Ir2Ru (Immm) by PBEsol (remark: without LO-TO splitting) -> highest phonon wavenumber at q = 0 (without LO–TO splitting) 173 cm^-1
CaNi3ZnAl (P2/m), -1.5% uniaxial strain along [100] by PET-OMat-S (machine-learned potential) (remark: without LO-TO splitting) -> highest phonon wavenumber at q = 0 (without LO–TO splitting) 370 cm^-1
tetragonal AlMn₂Ge (#107), uniaxial [110] strain of +2%, laterally clamped by r²SCAN (remark: without LO-TO splitting) -> highest phonon wavenumber at q = 0 (without LO–TO splitting) 430 cm^-1
orthorhombic ordered YSBr₀.₅I₀.₅ (#25) by r²SCAN+D3(BJ) (remark: without LO-TO splitting) -> highest phonon wavenumber at q = 0 (without LO–TO splitting) 314 cm^-1
ZnAl4Sb4S (R3m) by PBEsol (remark: without LO-TO splitting) -> highest phonon wavenumber at q = 0 (without LO–TO splitting) 429 cm^-1
tetragonal Rb₂AsCl₅ (#107) by MACE-MPA-0 (machine-learned potential) (remark: without LO-TO splitting) -> highest phonon wavenumber at q = 0 (without LO–TO splitting) 358 cm^-1
GaTa₂C MAX phase, biaxially strained by +2.4% in the (0001) plane by PBEsol (remark: without LO-TO splitting) -> highest phonon wavenumber at q = 0 (without LO–TO splitting) 662 cm^-1
orthorhombic Ga₂SrO₄ (#62), constrained to the SrAl₂O₄ lattice by MACE-MPA-0 (machine-learned potential) (remark: without LO-TO splitting) -> highest phonon wavenumber at q = 0 (without LO–TO splitting) 667 cm^-1